With GGA-PBEsol, we obtain for RuNi2Cu2Al5 (space group P4mm) (remark: without LO-TO splitting) a highest-frequency Γ mode without LO–TO splitting of 404 cm^-1.